{"formula": "HfZrTi2Si8", "sg": "Cm", "xc": "r²SCAN+D3(BJ)-ATM", "heat of formation [eV per atom]": -0.61}
{"formula": "δ′-Ti2N(110) slab", "sg": "No. 141", "case": "slab thickness = 10.2 Å", "xc": "PW91", "Fermi-level density of states [states/eV per atom]": 0.761}
{"formula": "wurtzite AlSb(11-20) slab", "case": "slab thickness = 6.5 Å", "xc": "HSE06@PBE", "E_vac − E_VBM [eV]": 5.40, "observed": "AlSb (phase not stated): ionisation energy = 5.22 eV (photothreshold)"}
{"formula": "InGaAl2O6", "sg": "R3", "xc": "SevenNet-l3i5+D3(BJ) (machine-learned potential)", "volume per atom [Å^3/atom]": 9.9}
{"formula": "Li3Mg3Ag2", "sg": "No. 38", "xc": "PBEsol", "density of states N(E) averaged over approximately EF ± 0.4 eV [states/eV per atom]": 0.347}
{"formula": "GeF2", "sg": "No. 92", "xc": "r²SCAN+rVV10", "heat of formation [eV per atom]": -2.20, "observed": "GeF2 (P212121): formation enthalpy = -157.35 kcal/mol (298 K)"}
{"formula": "Co3Si", "sg": "No. 194", "xc": "PBE", "computed energy gap [eV]": 0.00, "observed": "Co3Si (phase not stated): band gap = 0 eV (metallic, no gap)"}
{"formula": "MgCdZn4O6", "sg": "P1", "case": "neutral F interstitial, 24-atom cell", "xc": "HSE06", "remark": "doubtful: the moment doesn't fit the electron count, so bands are partly filled on this k-mesh", "computed widest gap in the density of states around EF [eV]": 2.205, "computed energy of the lowest unoccupied state relative to the highest occupied state [eV]": 0.000, "cell spin magnetic moment [Bohr magnetons]": 0.500, "largest local magnetic moment (spin contribution) [Bohr magnetons]": 0.189}
{"formula": "ordered Sb2S1.5Se1.5", "sg": "No. 31", "case": "2D sheet, 1 monolayer", "xc": "PBE0@PBE", "remark": "doubtful", "electron affinity (EA) [eV]": 3.85}
{"formula": "Mg2Si", "sg": "Fm-3m", "case": "neutral Cu interstitial, 24-atom cell, Si-rich", "xc": "SCAN", "defect formation energy [eV]": 0.98}
{"formula": "L12 PtNi3(111) slab", "case": "slab thickness = 8.3 Å", "xc": "LDA", "vacuum work function [eV]": 5.36}
{"formula": "tetragonal WSi2(001) slab", "case": "slab thickness = 11.8 Å", "xc": "PBE", "surface formation energy [J m-2]": 2.49}
{"formula": "WMoS4", "sg": "P-6m2", "case": "Sb substituting for W, 1 in 4", "xc": "PW91", "remark": "doubtful: it includes the strain energy of another functional's geometry", "substitutional energy [eV]": 5.48}
{"formula": "BiSbTe3", "sg": "No. 12", "case": "2D sheet, 1 monolayer", "xc": "PBE+D3", "me* [mₑ]": 0.10}
{"formula": "SnSiO4", "sg": "C2221", "case": "(110) surface, 15.8 Å film", "xc": "PBE", "nearest-neighbor distance averaged over all atoms [angstrom]": 1.703, "film thickness measured between the outermost atomic centers [angstrom]": 13.50, "shortest interatomic contact [angstrom]": 1.619}
{"formula": "CoAgCu", "sg": "No. 107", "xc": "PW91", "remark": "doubtful: it includes the strain energy of another functional's geometry", "heat of formation [eV per atom]": 0.36}
{"formula": "Ag2PdSn(100) slab", "sg": "No. 59", "case": "slab thickness = 7.0 Å", "xc": "PBEsol", "surface formation energy [J m-2]": 0.95}
{"formula": "CuAu-ordered Ga2SbAs", "sg": "P-4m2", "xc": "MACE-MPA-0 (machine-learned potential)", "highest Γ-point phonon frequency of the simulation cell [1/cm]": 226.1, "ΔE_mix vs. F-43m GaAs and F-43m GaSb [meV atom⁻¹]": 24.44}
{"formula": "MgI2", "case": "2D sheet", "xc": "LDA", "E_vac − E_VBM [eV]": 6.47}
{"formula": "InGaAl4N6", "sg": "Cm", "case": "neutral Al vacancy (site 3 of 4), 24-atom cell, from the pure elements", "xc": "r²SCAN", "defect formation energy [eV]": 9.23}
{"formula": "Mg3P2", "sg": "P-3m1", "case": "(11-20) surface, 12.4 Å film", "xc": "LAK", "electron affinity (EA) [eV]": 2.90}
{"formula": "HfMoAs4", "sg": "No. 8", "xc": "MACE-MPA-0 (machine-learned potential)", "heat of formation [eV per atom]": -0.44}
{"formula": "Sc4AlInN6", "sg": "No. 8", "xc": "PBE", "heat of formation [eV per atom]": -1.35}
{"formula": "LiZn", "case": "(111) film, about 14 Å thick, with Pd for the outermost Li", "xc": "PBE", "nearest-neighbor distance averaged over all atoms [angstrom]": 2.531, "height difference Δz between the highest and lowest atoms [angstrom]": 12.43, "minimum distance d_min from a substitution site to any atom in the rest of the slab [angstrom]": 2.362}
{"formula": "Pd3Bi2Se2", "sg": "No. 12", "xc": "PW91", "remark": "doubtful: it includes the strain energy of another functional's geometry", "heat of formation [eV per atom]": -0.36}
{"formula": "rock-salt TaC(110) slab", "sg": "No. 225", "case": "slab thickness = 14.1 Å", "xc": "r²SCAN+D3(BJ)", "surface formation energy [J m-2]": 3.92, "observed": "TaC (phase not stated): mean surface energy = 1.29 J/m² (1373 K)"}
{"formula": "ordered SnPtS2Te1.5Se0.5", "case": "2D sheet", "xc": "HSEsol", "remark": "doubtful: the step to a band edge, which was taken from another method's bands, may not hold here", "electron affinity (EA) [eV]": 4.93}
{"formula": "hexagonal close-packed Ag(10-10) slab", "case": "slab thickness = 12.3 Å", "xc": "PBE", "vacuum work function [eV]": 4.40, "observed": "Ag (Fm-3m): work function = 4.7 eV (mean of literature values)"}
{"formula": "SnO", "sg": "No. 31", "case": "2D sheet, number of layers: 2", "xc": "HSEsol", "E_vac − E_VBM [eV]": 5.84, "observed": "SnO (P4/nmm): ionisation energy = 4.65 eV (film, p-type, measured in air, photoelectron spectroscopy in air)"}
{"formula": "bromargyrite (AgBr)", "case": "Se_Br center, on 1 of 16 sublattice sites", "xc": "MACE-MPA-0 (machine-learned potential)", "substitutional energy [eV]": 0.90}
{"formula": "ordered Sn0.25Ge0.5Si0.25O2", "sg": "No. 35", "case": "Bi_Ge center (site 1 of 2), on 1 of 4 sublattice sites", "xc": "PBE", "substitutional energy [eV]": 3.54}
{"formula": "RhCo2", "sg": "No. 71", "xc": "PBE", "volume per atom [Å^3/atom]": 12.2}